Computed values

## bond-breaking step HCOOH* → CHOH* + oxygen adatom on molybdenum (110) with a preadsorbed CH2CHCH2 density of 2.7 nm⁻², periodic surface cell of 1.12 square nanometres
harmonic transition-state theory on rev-vdW-DF2 results
remark: this method missed its lab check on clean surfaces' barriers; any barrier to entering the layer is left out
log10 γ (reaction probability per gas-phase collision with the surface, no blocking by the layer, 300 °C): 0.0

## the reaction Co(CH2CHCH2)(CO)3* → Co(CO)3* + CH2CHCH2* on Co/Si-terminated CoSi(100) precovered with 15.4 H per nm², 1.56 nm² cell
harmonic transition-state theory on r²SCAN+rVV10//rev-vdW-DF2 results
remark: the same calculation in rev-vdW-DF2 missed its lab check on clean surfaces' barriers; DFT didn't follow the whole path; the slab's lower magnetic state isn't used; may be too fast, as any rise to the separated fragments isn't counted
log10 γ (reaction probability per gas-phase collision with the surface, no blocking by the layer, 300 °C): -4.0

## reaction Rh(Me-amd)(CO)2* → Rh(Me-amd)(CO)* + CO* on Rh(111) precovered with 6.4 CH3 per nm², 1.57 nm² cell, Me-amd: N,N'-dimethylacetamidinate
harmonic transition-state theory on RPBE//rev-vdW-DF2 results
remark: the saddle has no imaginary mode on a rigid slab; any barrier to entering the layer is left out; may be too fast, as any rise to the separated fragments isn't counted
log10 γ (reaction probability per gas-phase collision with the surface, no blocking by the layer, 300 °C): -9.3

## reaction NiCp2* → Ni(Cp)* + (Cp)* on Ni/Si-terminated NiSi(111) precovered with 1.3 (Cp) per nm², periodic surface cell of 1.54 square nanometres
harmonic transition-state theory on r²SCAN+rVV10//rev-vdW-DF2 results
remark: the same calculation in rev-vdW-DF2 missed its lab check on clean surfaces' barriers; any barrier to entering the layer is left out; the saddle is mainly another motion than the bond's breaking; may be too fast, as any rise to the separated fragments isn't counted
log10 γ (reaction probability per gas-phase collision with the surface, no blocking by the layer, 300 °C): -2.2